Computed values

Calculations on CdIrSi3 [#107] with DFT-PBEsol yield a density of 7.974 g/cm³, an avg. NN distance rNN of 2.509 angstrom, a lattice constant a of 3.863 angstrom, a cell length c of 10.86 angstrom and an average distance from the Cd site to its 17 nearest neighbors of 3.206 angstrom.
With revPBE, we obtain for Cd2SSe [P-6m2] a V/N of 22.9 A^3/atom.